DFT results

Al in place of one Pt atom 2.3 Å below the Pt(111) surface
functional: BEEF-vdW on rescaled rev-vdW-DF2 geometries
remark: the same calculation in rev-vdW-DF2 missed its lab check on pure metals
energy to replace one platinum atom with aluminum using the elemental solids as reservoirs: -2.91 eV
energy of segregation from the corresponding site 4.6 Å deep to this site (negative if favorable): -0.12 eV

bare Mo(110), reaction MoO2Cl2 → MoOCl2* + O* at a full inhibitor layer of hexafluoroacetylacetone (enol) (bound by Hhfac → C5HO2F6* + ½ H2; 2.6 per nm²), 1.54 nm² cell, gas at 10 Pa
functional: transition-state theory on optB88-vdW//r2SCAN+rVV10
remark: not checked against measurements; from a constrained structure, not a true saddle; other bonds change too; the inhibitors move aside, over an unknown barrier; the rate leaves out the wait in a deeper state, so may be far too fast; the top may be a constrained point on the way into the layer; with estimated vibrations
common logarithm of the forward reaction rate coefficient (per second, from the adsorbed state) at 400 °C: 3.3

gas-phase reaction PdCp(allyl) + NH3 → PdCp(NH2) + propene
functional: ωB97M-V//PBE0-D3(BJ)
remark: not checked against measurements; the saddle lies below the separated products; the barrier from the reactants' complex may be much higher
ΔH‡ (298 K), one step, relative to separated reactants: 105.7 kJ/mol
GTS − ΣG(separated reactants) at 298 K and 1 bar, one step: 150 kJ/mol
GTS − ΣG(separated reactants) at 500 K and 1 bar, one step: 181 kJ/mol
GTS − ΣG(separated reactants) at 700 K and 1 bar, one step: 212 kJ/mol

the gas-phase dissociative electron attachment e⁻ + SbH2(SiMe3) → SbH2⁻ + SiMe3
functional: r2SCAN-D4//ωB97X-D3(BJ)
remark: not checked against measurements
thermodynamic threshold energy at 0 K: 1.17 eV